First-principles data

Calculations on the (01-18) surface of Hf3TiN4 (R-3m) with BEEF-vdW, on RPBE's structures yield a BEEF-vdW hydrogen adsorption energy E_ads of -0.50 eV.
With BEEF-vdW, on RPBE's structures, we obtain for a (100)-oriented surface of hollandite BaRu6O12 (P4/n) a BEEF-vdW hydrogen adsorption energy E_ads of -0.99 eV, a BEEF-vdW sulfur adsorption energy E_ads of -0.67 eV and a hydrogen adsorption energy minus sulfur adsorption energy with the BEEF-vdW functional of -0.32 eV.
Calculations on a (110)-oriented surface of RhPdCu2ZnAl3 (P4mm) with BEEF-vdW, on RPBE's structures yield a BEEF-vdW hydrogen adsorption energy E_ads of -0.13 eV.
With BEEF-vdW, on RPBE's structures, we obtain for a (230)-oriented surface of Ti3GeSi2 (Pnma) (slab: large) a BEEF-vdW hydrogen adsorption energy E_ads of -0.14 eV, a BEEF-vdW nitrogen adsorption energy E_ads of -1.11 eV and a hydrogen adsorption energy minus nitrogen adsorption energy with the BEEF-vdW functional of 0.96 eV.
Calculations on a (111)-oriented surface of antifluorite Rh2As (slab: large) with BEEF-vdW, on RPBE's structures yield a BEEF-vdW hydrogen adsorption energy E_ads of 0.29 eV, a BEEF-vdW sulfur adsorption energy E_ads of -0.63 eV and a hydrogen adsorption energy minus sulfur adsorption energy with the BEEF-vdW functional of 0.92 eV.
With BEEF-vdW, on RPBE's structures, we obtain for a (001)-oriented surface of PtTe5 (P2/m) (remark: relaxed again to a volume 10% larger than its try's) a BEEF-vdW hydrogen adsorption energy E_ads of 0.73 eV, a BEEF-vdW-computed energy of adsorption for OOH of 4.08 eV and a BEEF-vdW adsorption energy of H relative to that of OOH of -3.35 eV.
With BEEF-vdW, on RPBE's structures, we obtain for the (110) surface of ScZrN2 (P4/mmm) a BEEF-vdW hydrogen adsorption energy E_ads of 0.18 eV, a BEEF-vdW-computed energy of adsorption for OH of -1.31 eV and a BEEF-vdW adsorption energy of H relative to that of OH of 1.49 eV.
With BEEF-vdW, on RPBE's structures, we obtain for a (11-21)-oriented surface of CuAu6Al2 (P-62m) (slab: large) a BEEF-vdW hydrogen adsorption energy E_ads of 0.20 eV, a BEEF-vdW-computed energy of adsorption for CO of -0.33 eV and a BEEF-vdW adsorption energy of H relative to that of CO of 0.53 eV.
With BEEF-vdW, on RPBE's structures, we obtain for the (021) surface of Cu2NiGe (Pmmn) (slab: large) a BEEF-vdW hydrogen adsorption energy E_ads of -0.25 eV, a BEEF-vdW sulfur adsorption energy E_ads of -1.32 eV and a hydrogen adsorption energy minus sulfur adsorption energy with the BEEF-vdW functional of 1.07 eV.
Calculations on a (010)-oriented surface of Ti2ZnN (Cmcm) with BEEF-vdW, on RPBE's structures yield a BEEF-vdW hydrogen adsorption energy E_ads of -0.48 eV.
With BEEF-vdW, on RPBE's structures, we obtain for a (0001)-oriented surface of Ti2TaAu2C2 (R-3m) (slab: large) a BEEF-vdW hydrogen adsorption energy E_ads of 0.61 eV, a BEEF-vdW-computed energy of adsorption for OH of 0.62 eV and a BEEF-vdW adsorption energy of H relative to that of OH of -0.01 eV.
Calculations on a (111)-oriented surface of Pd6InSnB (F-43m) (slab: large) with BEEF-vdW, on RPBE's structures yield a BEEF-vdW hydrogen adsorption energy E_ads of -0.33 eV, a BEEF-vdW sulfur adsorption energy E_ads of -0.92 eV and a hydrogen adsorption energy minus sulfur adsorption energy with the BEEF-vdW functional of 0.58 eV.